crystal; symmetry; system; functional; remark; result
Al3In3P2As4; P3m1; biaxially strained by +0.75% in the (0001) plane; PBEsol; -; electron band mass 0.06 m0
Ag2KPCl6; R3; biaxially strained by +3% in the (0001) plane; vdW-DF2; -; electron band mass 0.82 m0
Sn2Ti3Zr3; P-6m2; -; BLYP; -; calculated Eg 0.00 eV
Mg2C; Fm-3m; -; DD-r2SCANH; -; calculated Eg^dir 2.571 eV
In2B2As3P; Fmm2; -; r2SCAN; -; formation enthalpy 0.06 eV atom⁻¹
NbRhAl5; P4/mmm; -; PET-OMAD-S (machine-learned potential); -; "G_Hill 64.34 GPa; E_Hill 164.5 GPa; C11 200.5 GPa; C12 79.74 GPa; C13 82.67 GPa; C33 226.1 GPa"
PbZnNaSb; F-43m; -; HSE06; -; calculated Eg 0.00 eV
CIN; Pmmn; -; r2SCAN-L; -; hole conductivity effective mass (directional harmonic mean) 1.184 m0
KBiHf2O6; R3; -; MACE-MPA-0 (machine-learned potential); -; "G_Hill 66.44 GPa; E_Hill 162.8 GPa; C11 199.4 GPa; C12 66.96 GPa; C13 45.08 GPa; C33 178.8 GPa"
PdPt3Se8; R-3m; -; HSE06+D3(BJ); doubtful: it includes the strain energy of another functional's geometry; formation enthalpy -0.38 eV atom⁻¹
Al5RhCo4; P4/mmm; -; MACE-MPA-0 (machine-learned potential); -; V/N 12.0 Å^3/atom
SnSbSe2; P2_1/m; -1.5% equibiaxial strain in (001), other strain components zero; r2SCAN; -; "electronic DOS in a window of about ±0.2 eV centered on the Fermi energy 0.182 states/eV per atom; strain energy per atom 2.866 meV atom⁻¹; average in-plane stress (tensile positive) -1.000 GPa"
Zn7Cu; Fmmm; -; HSE12; -; lowest zone-center optical phonon frequency (negative if imaginary) 82.55 1/cm
Sr2NiPt3Si4; P-4m2; -; PBEsol; -; V/N 17.6 Å^3/atom
Sn4MoC5; P3m1; -; optB88-vdW; -; V/N 16.2 Å^3/atom
SnFBr; C2/m; -; rev-vdW-DF2; -; V/N 26.3 Å^3/atom
PtFeF6; P-31c; FM; PBEsol; -; magnetic moment 0.50 μB per atom
Pb6Ge3Si5; R3m; using the Sn6Ge3Si5 cell parameters; r2SCAN; -; "average nearest-neighbor distance 2.517 Å; average distance from the Pb site to its 4 nearest neighbors 2.704 Å"
In2AgAuNi; P3m1; uniaxial ε_[11-20] = -3%, ε⊥ = 0; PET-OMat-S (machine-learned potential); -; "strain energy per atom 6.274 meV atom⁻¹; applied uniaxial stress (σ > 0 for tension) -3.612 GPa"
Sn2CoCu3Ag2; Pm; -; PBEsol; -; V/N 15.0 Å^3/atom
niccolite (NiAs); -; biaxially strained by +0.75% in the (0001) plane; r2SCAN; -; lowest zone-center optical phonon frequency (negative if imaginary) 107.0 1/cm
NaRb4H5; R-3m; -; SevenNet-0 (machine-learned potential); -; "C44 8.28 GPa; νH 0.390; vL (polycrystal) 2.777 km/s; isotropic aggregate VS 1.179 km/s; Debye characteristic temperature from elastic data 135.6 K"
Sn3CoAu3; R-3; -; HSE06; -; calculated Eg 0.00 eV
Zr2S; P6_3/mmc; external pressure of 10 GPa; r2SCAN; -; "unit-cell parameter a 3.354 Å; c 11.73 Å; mass per unit volume 6.235 g/cc; average nearest-neighbor distance 2.599 Å; smallest first-neighbour distance of sulfur 2.599 Å; longest S–neighbour distance in the first coordination sphere 2.599 Å"
Ti2MoGe6; C222; +0.5% biaxial strain in the (001) plane; r2SCAN; -; "longest Mo–neighbour distance in the first coordination sphere 2.850 Å; out-of-plane strain normal to (001) -0.159 %"
CuCdGe2As4; I-4; +1.2% biaxial strain in the (001) plane; r2SCAN; -; out-of-plane strain normal to (001) -1.595 %
Pb3Sn3Se4Te2; C2/m; -; r2SCAN; -; V/N 30.1 Å^3/atom
V2HfTe4; C2/m; -; PBEsol; not the ground state; average distance from the Hf site to its 8 nearest neighbors 2.888 Å
YNbNi2Sn2; R3m; -; MACE-MPA-0 (machine-learned potential); -; V/N 19.8 Å^3/atom
Co6Hf4CdMg3; Pm; -; PBEsol; -; formation enthalpy -0.04 eV atom⁻¹
ZrNaK2OF5; I4mm; -; HSE06+BSE; -; "Eb^exc of the direct-exciton ground state 3.332 eV; first bright exciton energy EX 5.438 eV; refractive index n at 589 nm with electron-hole interaction 1.557"
CuEuTeF; P4/nmm; -; PBEsol; -; formation enthalpy -1.86 eV atom⁻¹